Q: What does HSE06 give for ZnSb₂ (No. 14)?
A: The formation enthalpy is -0.12 eV atom⁻¹.